Simulation summary

Calculations on Mo-doped In2O3 (Ia-3, 9.5×10²⁰ cm⁻³, 3.12% of In sites substituted) (r2SCAN cell dimensions of the dopant-free crystal, periodic neutral dopants on 6-coordinate sites with O ligands, local point group -3, spin-orbit effects excluded) with LAK on r2SCAN geometries (remark: not checked against measurements; another form is close in energy, and other methods may prefer it; dopant states pin the Fermi level, so the carrier count is an estimate) yield a mean energy of the majority-spin Mo d level in the conduction band (above the valence band edge) of 2.27 eV, a bottom of the majority-spin Mo d level in the conduction band (above the valence band edge) of 2.14 eV, a top of the majority-spin Mo d level in the conduction band (above the valence band edge) of 2.33 eV, a filling of the majority-spin Mo d level in the conduction band of 98 % and a share on Mo of the majority-spin Mo d level in the conduction band of 78 %.